DFT results

- FeNiIr4Ga2 (space group P4/mmm): HSE06 hybrid DFT calculated band gap 0.00 eV